crystal & symmetry & case & experiment & theory & E_form [eV per atom] \\
\hline
rhombohedral Ca₇N & R-3 & - & - & r²SCAN+rVV10 & -0.33 \\
monoclinic sodium phosphanide & P2₁/m & - & - & DFT (r2SCAN) & -0.26 \\
tetragonal lithium borofluoride & I4₁/amd & - & LiBF4 (P3121): formation enthalpy -3.1756 eV/atom (298 K) & PBE0 & -3.06 \\
Zr2TiBi3 & P63/mmc & - & - & DFT (r2SCAN) & -0.36 \\
rhombohedral barium hexafluorostannate & R-3 & - & - & r²SCAN+rVV10 & -3.42 \\
orthorhombic LiLuRh & Pnma & - & - & DFT (PBE) & -0.53 \\
NaLuW2O8 & Cmm2 & no spin & - & DFT (r2SCAN) & -2.63 \\
PbSnS3 & Pnma & - & - & DFT (r2SCAN) & -0.57 \\
rhombohedral lead orthoarsenate & R-3m & - & Pb3(AsO4)2 (phase not stated): formation enthalpy -1.4193 eV/atom (single crystal, 298.15 K) & DFT (r2SCAN) & -1.43 \\
triclinic gadolinium orthoborate & P-1 & - & - & DFT (r2SCAN) & -3.28 \\
trigonal Li₃YSb₂ & P-3m1 & spin-paired calculation & - & DFT (r2SCAN) & -0.98 \\
cubic Rb₃OI & Pm-3m & - & - & r²SCAN+rVV10 & -1.39 \\
monoclinic Na₃MgNi₄O₈ & P2/m & - & - & DFT (r2SCAN) & -1.55 \\
V6GaSn & Pmna & - & - & DFT (PBE) & -0.12 \\
ScFe12 & I4/mmm & - & - & DFT (r2SCAN) & 0.02 \\
monoclinic LiCa₂OsO₆ & P2₁/c & - & - & DFT (r2SCAN) & -2.23 \\
CoGa2O4 & Imma & - & - & r²SCAN+U+rVV10 & -1.93 \\
triclinic KNa₅Nb₂O₈ & P1 & - & - & DFT (r2SCAN) & -2.38 \\
orthorhombic Ta₅Fe₃Ir₂Sb₅ & Imm2 & - & - & DFT (PBE) & -0.25 \\
HfNiGa & P-62m & - & - & DFT (r2SCAN) & -0.67 \\
tetragonal Sr₂SiO₃Br₂ & I4/m & - & - & DFT (r2SCAN) & -2.96 \\
orthorhombic CoFeO₂(OH)₂ & Pmc2₁ & - & - & r²SCAN+U+rVV10 & -1.29 \\
hexagonal LiPbF₃ & P6₃ & - & - & DFT (r2SCAN) & -2.77 \\
vacancy-ordered double perovskite cesium hexachloroplatinate(IV) & - & - & - & r²SCAN+rVV10 & -1.59 \\